Computed values

Compound, System, Theory, Remark, Result
(101) surface of α-cristobalite SiO2 with 4.9 Q³ silanols per nm², "reaction O-SiH2(NHtBu)* + OH → O-SiH(NHtBu)* + H2O (hydrogen abstraction by a radical; following O-H* + SiH2(NHtBu)2 → O-SiH2(NHtBu)* + tBuNH2; the grafted Si is bonded to one O of the surface), A_cell = 1.63 nm²", HSE06-D3(BJ)//r2SCAN+rVV10 with a ωB97M-V cluster correction, not checked against measurements; no saddle was found, "largest energy rise from any state to any later state along the reaction coordinate, including product desorption 0.10 eV"
hydroxylated alpha-phase Al2O3(1-102) carrying 4.1 on-top OH and 4.1 bridging OH per nm², "etch step *Al + *OH + HCl(g) → *Al-Cl + H2O(g) (HCl turning OH into H2O), A_cell = 1.22 nm²", r2SCAN+rVV10, not checked against measurements; a better way to the gas may need less; no saddle was found, overall activation barrier including desorption (largest uphill energy difference from any state to a later one) 1.68 eV
CoCl2(10-14), "ligand transfer Cl* + H(Me2amd) → Me2amd* + HCl (Me2amd = N,N'-dimethylacetamidinate), which hands Me2amd to a top Co atom (originally bonded to 5 Cl), 1.49 nm² slab cell", HSE06-D3(BJ)//r2SCAN+rVV10, r2SCAN+rVV10 missed its lab check on barriers; a lower path may exist; the product has a lower form; the saddle may be that of another motion, "maximum energy climb along the path through desorption, from any state to a later one 2.33 eV"
inward diffusion of B at the Mo(111) surface, "1.9 B atoms/nm², from its most stable site on the surface to that up to 2.15 Å deep", RPBE on rescaled rev-vdW-DF2 geometries, "not checked against measurements; a whole plane shifted sideways, so it may depend on the slab's size", ZPE-uncorrected overall barrier 2.25 eV
"hydroxylated (-111) surface of monoclinic HfO2, bearing 2.3 terminal and 2.3 bridging OH groups per square nanometre", "reaction O-H* + Ru(EtCp)(dmpd) → O-Ru(EtCp)* + Hdmpd (first ligand exchange; dmpd = 2,4-dimethylpentadienyl), in-plane supercell area 1.31 nm²", rev-vdW-DF2//r2SCAN+rVV10, "r2SCAN+rVV10 missed its lab check on barriers; the path ends above the lowest product, and the step's own rise may be far lower; the saddle may be that of another motion", "overall barrier height, largest energy difference between any state and a later, higher one, counting desorption 2.12 eV"
N in-diffusion at Si-terminated NbSi2(10-12), "9.8 N/nm² adlayer (10/cell), weakest-bound atom, subsurface ≤ 2.15 Å deep → 2.15–4.3 Å deep, most stable site of each range, rest on the surface", rev-vdW-DF2, "not checked against measurements; the layer reconstructs the surface, and other reconstructions may be lower", ZPE-uncorrected overall barrier 1.93 eV; zero-point energy (ZPE) contribution to the activation barrier -0.05 eV; rate prefactor ν at 300 °C 1e+13 s⁻¹
"H-saturated Si(100)-2×1 (two H per dimer, one on each Si)", "reaction Si-H* + AlH3(NMe3) → Si-AlH2(NMe3)* + H2 (ligand exchange on a hydrogen-ended surface), A_cell = 1.18 nm²", RPBE//r2SCAN+rVV10, not checked against measurements; includes a rearrangement after desorption, "largest energy rise from any state to any later state along the reaction coordinate, including product desorption 1.37 eV"
out-diffusion of hydrogen at the (10-10) face of ruthenium, "H coverage 14.4 nm⁻² (10 per cell), least strongly bound atom, lowest-energy site at depth 2.15–4.3 Å → lowest-energy subsurface site at depth ≤ 2.15 Å, others stay on the surface", r2SCAN+rVV10 on rescaled rev-vdW-DF2 geometries, not checked against measurements, ZPE-uncorrected overall barrier 0.81 eV
upward diffusion of subsurface boron at the Si/Ti-terminated (210) facet of TiSi, "axes b < c < a, 1.0 B atoms/nm², from its most stable site 2.15 to 4.3 Å deep to that up to 2.15 Å deep", rev-vdW-DF2, not checked against measurements, ZPE-uncorrected overall barrier 1.85 eV; zero-point energy (ZPE) contribution to the activation barrier -0.01 eV; rate prefactor ν at 300 °C 7e+12 s⁻¹
"fluorinated monoclinic ZrO2(001), with 7.5 bridging F per nm²", "etch step *ZrF2 + *O + HF(g) + H2O(g) → *ZrF2-F + *O-H + H2O(g) (HF splitting its H-F bond over ZrF2 and O, with H2O as the proton's relay), A_cell = 1.07 nm²", RPBE//r2SCAN+rVV10, not checked against measurements; no saddle was found; the barrier from the intact adsorbed state is unknown, overall activation barrier including desorption (largest uphill energy difference from any state to a later one) 0.34 eV
near-surface B migration away from the bulk at stepped Ir(211), "B coverage 1.4 nm⁻², lowest-energy subsurface site (depth ≤ 2.15 Å) → lowest-energy adsorption site", r2SCAN+rVV10 on rescaled rev-vdW-DF2 geometries, not checked against measurements; the saddle leads to a state with a displaced host atom, ZPE-uncorrected overall barrier 0.57 eV
amorphous InGaZnO4 with an areal OH density of 6.9 groups/nm², "reaction O-Ti(NMe2)3* + H2O → O-Ti(NMe2)2(OH)* + HNMe2 (co-reactant's ligand exchange; following O-H* + Ti(NMe2)4 → O-Ti(NMe2)3* + HNMe2; the grafted Ti is bonded to two O of the surface), in-plane supercell area 1.16 nm²", RPBE//r2SCAN+rVV10, "r2SCAN+rVV10 missed its lab check on barriers; a higher saddle may lie on the way; one patch of a glass that a learned potential made; the path ends above the lowest product, and the step's own rise may be far lower", "overall barrier height, largest energy difference between any state and a later, higher one, counting desorption 0.82 eV"